Computed values

Nb11Mo (space group Cmmm, orthorhombic), (010) surface plane, 13.8 Å thick by HSE03 -> workfunction 4.6 eV
Nb3Se4 (space group P6_3/m, hexagonal), bromine substituting for selenium (Br_{Se}) (6-fold site), substitution level 1/24 by HSE06 -> density of states N(E) averaged over approximately EF ± 0.4 eV 0.240 states/eV per atom
Ag2HgGeSTe3 (space group Cm, monoclinic), selenium substituting for sulfur (Se_{S}), substitution level 1/4 by optB88-vdW (remark: doubtful: it includes the strain energy of another functional's geometry) -> substitution energy E_sub 0.3 eV
Ca3Ag2 (space group P4/mbm, tetragonal), (100) surface plane, 8.0 Å thick by r2SCAN+SOC -> computed Eg 0.0 eV
K3BiAs6Se12 (space group P-3, trigonal), neutral hydrogen interstitial (H_{i}), 44 atoms/cell by MS0 -> computed maximum gap around the Fermi energy 1.032 eV, computed HOMO-LUMO gap 0.256 eV
V4Cr5 (space group I4/mmm, tetragonal), (110) surface plane, 18.3 Å thick by r²SCAN -> average nearest-neighbor distance 2.448 Å, z_max − z_min of the slab's atomic positions 16.24 Å, shortest nearest-neighbor distance 2.399 Å
Co3Zn (space group P4/mmm, tetragonal) by SOGGA -> computed Eg 0.0 eV
V2Pd (space group Fd-3m), neutral H interstitial, 24-atom cell by optB88-vdW -> density of states N(E) averaged over approximately EF ± 0.4 eV 0.915 states/eV per atom
PtAu2 (space group I4/mmm), neutral Au interstitial, 27-atom cell, Pt-rich by optB88-vdW (remark: doubtful: it includes the strain energy of another functional's geometry) -> energy of formation 7.3 eV
FeBiO4 (space group I4_1md, tetragonal), neutral bismuth antisite on the iron site (Bi_{Fe}), 36 atoms/cell by HSE06 (remark: doubtful: the cells may be in different spin or electronic states, so their differences needn't come from the stated change) -> density of states N(E) averaged over approximately EF ± 0.4 eV 0.089 states/eV per atom, spin polarization P close to the Fermi level -7.25 %, total spin moment ms of the cell 15.61 Bohr magnetons, largest atomic spin magnetic moment 4.071 Bohr magnetons
MgZnAl4O8 (space group R3m, rhombohedral), neutral zinc monovacancy (V_{Zn}), 56 atoms/cell by WC -> total spin moment ms of the cell 2 Bohr magnetons, largest atomic spin magnetic moment 0.148 Bohr magnetons
Co4Pt (space group I4/m, tetragonal) by PBEsol -> density of states N(E) averaged over approximately EF ± 0.2 eV 1.090 states/eV per atom, spin polarization P close to the Fermi level -68.47 %, G_VRH 105.0 GPa, E_Hill 275.6 GPa, elastic stiffness constant C11 354.6 GPa, elastic stiffness constant C12 175.8 GPa